First-principles data

Formula; Case; Theory; Remark; Initial-state O 1s core-level binding energy shift relative to the O average in the defect-free film [eV]; Defect-induced initial-state shift in the O 1s binding energy of the same atom [eV]
glassy InGaZnO4; "O atom (bonded to 1 In, 1 Ga and 1 Zn; 2.75 Å from the defect) at an O vacancy holding two H (charge 0; as two H on metals; the missing O was bonded to 3 In and 1 Zn; nearest metals Zn at 1.9 Å, In at 2.2 Å, In at 2.2 Å, In at 2.3 Å and Zn at 3.0 Å)"; r²SCAN; "not checked against measurements; a learned potential made the glass; with the core hole its sign may differ"; -0.10; -0.06